Q: What does HSEsol give for trigonal CdMoNbC (space group P-3m1)?
A: The electronic density of states near the Fermi level (within about 0.2 eV) is 0.439 states/eV per atom.